DFT results

crystal  system  theory  remark  ¹⁷O NMR quadrupolar coupling parameter C_Q [MHz]
InGaZnO4 (amorphous)  O atom (bonded to 1 In and 2 Ga; to 2 In and 1 Ga without the defect; 2.94 Å from the defect) at interstitial H (charge -1; as a hydroxyl; nearest metals Ga at 2.5 Å, Ga at 2.7 Å, In at 2.7 Å, Zn at 2.7 Å and Ga at 2.8 Å)  HSE06 on r2SCAN geometries  such values missed their lab check; a learned potential made the glass; it may ionize in a larger cell; metals trap two of the electrons, and in HSE06 such forms are almost never as stable as charge +1; includes a lasting rearrangement of the glass  4.73